DFT results

formula & space group & case & functional & remark & result \\
\hline
zircon-type HfSiO$_{4}$ & - & Ni dopant on a Hf site, charge -1, spin 3/2, about Cs symmetry, nucleus: Ni with 6 O at 1.99 to 2.13 Å, part of the defect and with the most spin & r²SCAN on HSE06 geometries & transition-metal guests' couplings missed their lab check; the orbital term is left out, and may be large & b(⁶¹Ni) (A∥ = a$_{iso}$ + 2b) 13.4 MHz \\
wurtzite AlN & P63mc & Sc on Al's site next to interstitial H, net spin 0 μB at charge +1 and 1 μB at charge 0, in a metastable form at charge +1 & HISS + one-dimensional multiphonon theory with HSE06 coupling & one charge is never the lowest (negative U); the carrier moves to other atoms on the way, and a lower barrier may exist; one vibration describes it poorly; other routes probably dominate; such values missed their lab check badly, and real capture can be far faster & direct nonradiative multiphonon electron capture cross section at T = 300 K, initial charge state +1 4.3e-19 cm² \\
rutile SnO$_{2}$ & P4$_{2}$/mnm & Ag dopant on a Sn site, total magnetic moment 0 μB for q = +1 and 1 μB for q = 0 & HISS & a lower electronic state was found; such values missed their lab check & vertical optical emission energy, conduction band to defect, charge +1 before capture 1.84 eV; E$_{opt}$ (vertical), electron photoionization to the conduction band from charge 0 3.80 eV; photon energy of vertical emission on hole capture at charge 0, if radiative 0.25 eV; vertical optical ionization energy, hole to the valence band, initial charge state +1 2.21 eV \\
amorphous InGaZnO$_{4}$ surface with 6.9 OH groups per nm² & - & band of the Ga-O stretch of OH bonded to Ga (the higher in wavenumber of 2 such; one mode per cell) at the reacting site before the step O-ZrCl3* + H2O → O-ZrCl2(OH)* + HCl (earlier: ZrCl4 binds at O-H and loses Cl as HCl), cell covering 1.2 square nanometres & rev-vdW-DF2 & one small patch, and a learned potential made the glass; other bonds also changed, which the equation doesn't show & mean bond distance of the stretching bonds 1.805 Å \\
C & Fd$\bar{3}$m & Ge–Mg complex ($\mathrm{Ge_{C}}$–$\mathrm{Mg_{C}}$), lowest formation energy configuration for each q & HSE06 & - & lowest principal value of the force dipole tensor at defect charge q = 0 (positive when it dilates the crystal) 16.5 eV; intermediate eigenvalue of the elastic dipole tensor in charge state 0 (positive for lattice expansion) 67.8 eV; maximum eigenvalue of the elastic dipole tensor P$_{ij}$ for q = 0 (positive = expansive) 67.8 eV \\
substitutional B on the C site with added H near the SiO$_{2}$/4H-SiC{0001} interface & - & 6.4 Å deep in 4H-SiC, interface 1, Si-face (0001) 4H-SiC/SiO$_{2}$ & TASK & one site in one model; a metastable level in HSE06; the passivant doesn't stay bonded at the defect; the same calculation in HSE06 missed its lab check & (-1/-2) charge transition level above the VBM of 4H-SiC 1.75 eV \\
Na adatom on single-layer 1T-SnS$_{2}$ & - & - & PBEsol & the same calculation in r2SCAN+rVV10 missed its lab check on barriers & adatom migration barrier for hopping in the most favourable direction 0.108 eV \\
Co/Si-terminated CoSi(100) with one Si atom 0.6 Å below the surface replaced by Rh & - & - & r²SCAN+rVV10 on rescaled rev-vdW-DF2 geometries & the same calculation in rev-vdW-DF2 missed its lab check on pure metals; the slab may have a lower magnetic state; the clean slab may be magnetic & E$_{sub}$ (Rh replacing Si, solid Rh and Si as references) 1.86 eV \\
perovskite SrZrO3 with 1 Ta for Zr and 1 N for O in 8 formula units & - & lowest arrangement found, stress-free, space group P1, pseudocubic axes a ≤ b ≤ c & PBEsol & the same calculation in PBEsol on the r2SCAN+rVV10 structure missed its lab check & optical dielectric constant along the a axis 4.77; electronic dielectric constant ε$_{∞}$ along b 4.79; optical permittivity ε$_{∞}$ along c 5.02 \\
B-Lu codoped zincblende AlN with 16.7% and 16.7% of the cations replaced, respectively & - & zero external stress, random alloy modelled by one Al$_{32}$B$_{8}$Lu$_{8}$N$_{48}$ SQS & r2SCAN & not checked against measurements & total energy relative to the wurtzite structure 58.2 meV per formula unit \\
the reaction Rh(EtCp)(chd)* → Rh(cyclo[C(CHCH3)CHCHCHCH])(chd)* + H* on Rh(211) precovered with 7.3 CO per nm² & - & 1.78 nm² cell, chd: 1,3-cyclohexadiene & rev-vdW-DF2 & - & C-H separation at the saddle point for the dissociating bond 1.61 Å; magnitude of the TS imaginary frequency with the slab atoms held fixed 503 cm-1; net QTAIM charge on the adsorbate in the transition state 0.77 e; ZPE(TS) − ZPE(reactant state) -0.15 eV \\
Ta at the Σ9 (111)/(-1-15)[1-10] asymmetric tilt grain boundary in fcc Cu & - & substituting for Cu 1.2 Å from the boundary plane, one solute atom per 1.00 nm² & r2SCAN & this method missed its lab check & E$_{seg}$ relative to a substitutional site in bulk Cu (negative if bound) -0.33 eV \\
Si-substituted GaAlAs$_{2}$ (P-4m2, 6.25% of the As sublattice, dopant concentration 1.4×10²¹ cm⁻³) & - & ordered alloy, neutral dopants in a periodic supercell, undoped r2SCAN lattice parameters, without SOC & LAK on r²SCAN geometries & not checked against measurements & ΔE$_{V}$ on doping (host-core aligned) 0.215 eV; Bloch character retained by the valence band edge 91 %; VBM weight on Si 8.8 %; shift of the conduction band minimum on doping, referenced to the host atomic cores 0.118 eV; unfolded spectral weight of the conduction band minimum 98 %; percentage contribution of silicon to the conduction band minimum (CBM) 1.7 % \\
amorphous HfO2 with 6.7 OH per nm² & - & O atom (in C4H10O3P; bonded to P; accepting 2 H bonds from O) of reacted BuPO3H2 (split into C4H10O3P (on Hf) and H (on O)), coverage 0.42 per nm² & r²SCAN on r²SCAN+rVV10 geometries & one small patch, and a learned potential made the glass; other products may be lower & Bader atomic charge q(O) in the electronic ground state -1.50 e; q$_{Bader}$(O) with the core hole (hole charge included) -0.85 e; adsorbate Bader electron gain in the core-hole state (overstates charge transfer) 0.19 \\
Si(111) fully capped with H on top Si sites, 5.2 nm⁻² of which have been exchanged for Cl & - & one impact of a neutral 50 eV Ar atom, along the normal, straight-in line passing 1.16 Å from Cl (z = +2.0 Å) and 1.16 Å from Si (z = −0.1 Å), z from the top, slab at 0 K & PBEsol on r²SCAN geometries & not checked against measurements; a longer run might end differently; the slab is thin for this impact; one trajectory, not a mean & lasting change in total energy on going from the undisturbed target and free incident particle to the relaxed target plus any departed particles at rest 10.42 eV \\
interstitial O in amorphous Ga-Zn-O with an Ga/Zn atomic ratio of 5/1 & - & site that relaxes to a peroxide ion in charge state 0, with one O bonded to Ga at 2.00 Å and Zn at 2.32 Å and the second O to two Ga at 1.89 and 1.93 Å, E$_{F}$ = E$_{CBM}$, μ referenced to ½O$_{2}$ & HSE06 & a learned potential made the glass; not checked against measurements, and a related check on crystals missed; a single hole may be bound too weakly; one site in one model & E$_{f}$ (q = -1) -0.50 eV \\